At the r2SCAN+rVV10 level, a C atom (in a molecule with no bond to the surface; bonded to 2 H, C and Si) of intact adsorbed (3-aminopropyl)triethoxysilane on α-cristobalite SiO$_{2}$(101) slab with single (Q3) silanols at a coverage of 4.9 nm⁻² (coverage 0.61 per nm²) shows a d(C–H) of 1.10 Å, an internuclear distance of the carbon-carbon bond of 1.54 Å, a d(C–Si) of 1.86 Å and a height relative to the topmost heavy atom of the surface before adsorption of 2.7 Å.